formula; symmetry; method; energy of mixing from Rb3LuCl6 and Rb3LuBr6 in the R-3 structure [meV/atom]
triclinic Rb3LuBrCl5; P1; HSE06; -0.683
triclinic Rb3LuBr4Cl2; P-1; MS1; -6.926